## 5-layer stack of MoS2 in AbA CaC BcB CaC AbA stacking, stacking sequence read from the bottom up, capital letters denote anions
r²SCAN+rVV10 results
a (constrained to the monolayer lattice constant a$_{ML}$): 3.171 angstrom
out-of-plane potential difference (top minus bottom, in vacuum): 0.0 mV
out-of-plane dipole moment per unit area P_2D (positive upward): 0.000 pC/m

## parallel-oriented BN bilayer during a lateral shift of its top layer from Ab Bc to Ab Ca stacking, biaxially strained by -4%, stacking written from the bottom layer up, anion sites capitalized
LDA results
remark: not checked against measurements
lattice constant (fixed at the monolayer value under this strain): 2.390 angstrom
change in electrostatic potential difference across the slab (vacuum above minus vacuum below): -244.3 mV
magnitude of ΔP_2D/2 on switching (out-of-plane dipole per unit area): 1.082 pC/m
sliding activation barrier E$_{a}$: 3.84 meV per unit cell
lateral sliding barrier divided by the in-plane cell area: 0.777 meV/Å^2
interlayer shear strength: 280 MPa